According to DD-RSH-CAM, Al4MgS7 (space group F-43m) has a calculated Eg^dir − Eg (DD-RSH-CAM) of 0.00 eV.

At the DD-RSH-CAM with spin-orbit coupling level, BaGaO5ScSr (space group Cc) shows a calculated Eg^dir − Eg (DD-RSH-CAM) of 0.00 eV.

At the DD-RSH-CAM level, AlBMgO4 (space group Imma) shows a calculated Eg^dir − Eg (DD-RSH-CAM) of 0.00 eV.

At the DD-RSH-CAM with spin-orbit coupling level, BeLi2Se2 (space group Ibam) shows a calculated Eg^dir − Eg (DD-RSH-CAM) of 0.00 eV.